GaHfS3 [P3m1, no. 156] by r2SCAN+rVV10 => net magnetization 0.00 Bohr magnetons per atom
LiSr2IO6 [C2/m, no. 12] by r2SCAN => net magnetization 0.00 Bohr magnetons per atom